First-principles data

Q: What does r²SCAN+rVV10 give for Ca/Sn co-substituted GaN in the layered hexagonal phase, kept flat, with cation-site fractions of 16.7% and 16.7%, respectively (stress-free, one quasi-random Ga32Ca8Sn8N48 cell) (remark: not checked against measurements)?
A: The energy relative to the wurtzite phase is 316.0 meV per formula unit.

Task: estimate the DFT (LDA) result for the layered hexagonal polymorph of AlN (kept unbuckled) containing 4.17% zinc in its cation sublattice and 4.17% oxygen in its anion sublattice (stress-free, one quasi-random Al46Zn2N46O2 cell) (remark: not checked against measurements).
Answer: energy relative to the wurtzite phase 186.5 meV per formula unit

Task: estimate the HSE06 on r²SCAN+rVV10 geometries result for ZB GaN containing 16.7% beryllium and 16.7% germanium (cation basis) (stress-free, one quasi-random Ga32Be8Ge8N48 cell) (remark: not checked against measurements).
Answer: energy relative to the wurtzite phase -7.7 meV per formula unit

Task: estimate the r²SCAN+rVV10 result for h-BN-like BeO with 16.7% Mg substitution on the cation sublattice, layers constrained to be planar (stress-free, one quasi-random Be40Mg8O48 cell) (remark: not checked against measurements).
Answer: energy relative to the wurtzite phase 252.4 meV per formula unit

Task: estimate the DFT-r2SCAN result for zinc and hafnium co-doped Al<sub>0.75</sub>Sc<sub>0.25</sub>N, rocksalt phase, at 2.08% and 2.08% of the cation sites, respectively (stress-free, one quasi-random Al34Sc12HfZnN48 cell) (remark: the same calculation in r2SCAN+rVV10 missed its lab check).
Answer: energy relative to the wurtzite phase 206.4 meV per formula unit

Task: estimate the r²SCAN+rVV10 result for rock salt Al0.67Sc0.33N with Ca on 2.08% of the cation sites and Ti on 2.08% of the cation sites (stress-free, one quasi-random Al30Sc16TiCaN48 cell) (remark: this method missed its lab check).
Answer: energy relative to the wurtzite phase 102.8 meV per formula unit

Q: What does DFT-r2SCAN give for strontium and hafnium co-doped AlN, rocksalt phase, at 8.33% and 8.33% of the cation sites, respectively (stress-free, one quasi-random Al40Sr4Hf4N48 cell) (remark: the same calculation in r2SCAN+rVV10 missed its lab check)?
A: The energy relative to the wurtzite phase is 419.2 meV per formula unit.

Task: estimate the HSE06 on r²SCAN+rVV10 geometries result for rock salt Zn0.67Mg0.33O with Se on 8.33% of the anion sites (stress-free, one quasi-random Zn32Mg16O44Se4 cell) (remark: the same calculation in r2SCAN+rVV10 missed its lab check).
Answer: energy relative to the wurtzite phase 224.0 meV per formula unit

Q: What does DFT (LDA) give for ZB GaN containing 12.5% calcium and 12.5% germanium (cation basis) (stress-free, one quasi-random Ga36Ca6Ge6N48 cell) (remark: not checked against measurements)?
A: The energy relative to the wurtzite phase is 1.1 meV per formula unit.

Q: What does DFT-r2SCAN give for the rock-salt phase of Zn<sub>0.67</sub>Mg<sub>0.33</sub>O containing 8.33 at.% Na (cation basis) with a compensating O-site vacancy fraction of 4.17% (stress-free, one quasi-random Zn28Mg16Na4O46 cell) (remark: the same calculation in r2SCAN+rVV10 missed its lab check)?
A: The energy relative to the wurtzite phase is 2.2 meV per formula unit.

Q: What does DFT-PBEsol give for lithium and phosphorus co-doped GaN, rocksalt phase, at 12.5% and 12.5% of the cation sites, respectively (stress-free, one quasi-random Ga36Li6P6N48 cell) (remark: the same calculation in r2SCAN+rVV10 missed its lab check)?
A: The energy relative to the wurtzite phase is 544.4 meV per formula unit.

Q: What does DFT-PBEsol give for layered hexagonal (held flat) AlN with Ca on 8.33% of the cation sites and Sn on 8.33% of the cation sites (stress-free, one quasi-random Al40Ca4Sn4N48 cell) (remark: not checked against measurements)?
A: The energy relative to the wurtzite phase is 203.4 meV per formula unit.

Task: estimate the DFT-r2SCAN result for zinc blende ZnO with Hf on 2.08% of the cation sites and compensating vacancies on 2.08% of the cation sites (stress-free, one quasi-random Zn46HfO48 cell) (remark: not checked against measurements).
Answer: energy relative to the wurtzite phase 26.2 meV per formula unit

Task: estimate the DFT-PBEsol result for layered hexagonal (held flat) GaN with Sr on 8.33% of the cation sites and Hf on 8.33% of the cation sites (stress-free, one quasi-random Ga40Sr4Hf4N48 cell) (remark: not checked against measurements).
Answer: energy relative to the wurtzite phase 355.4 meV per formula unit

Q: What does DFT (LDA) give for layered hexagonal (held flat) GaN with Sr on 4.17% of the cation sites and Zr on 4.17% of the cation sites (stress-free, one quasi-random Ga44Sr2Zr2N48 cell) (remark: not checked against measurements)?
A: The energy relative to the wurtzite phase is 418.3 meV per formula unit.

Task: estimate the r²SCAN+rVV10 result for layered hexagonal (held flat) AlN with Mg on 12.5% of the cation sites and Hf on 12.5% of the cation sites, with the dopants filling whole columns along c (stress-free, Al36Mg6Hf6N48 cell) (remark: not checked against measurements).
Answer: energy relative to the wurtzite phase 143.9 meV per formula unit